Task: estimate the DFT (LDA) result for Sn2S3 (P-3m1, trigonal).
Answer: calculated energy band gap 0.0 eV
In the lab, Sn2S3 (Pnma) shows a band gap of 1.09 eV.

Task: estimate the DFT-PBEsol result for VCo2Zn (Fm-3m, cubic).
Answer: N(E) within ~0.2 eV of E_F 0.810 states/eV per atom, ⟨v_F⟩ 1.628 10⁵ m/s, spin polarisation near the Fermi level 63.20 % and largest atomic spin magnetic moment 0.524 Bohr magnetons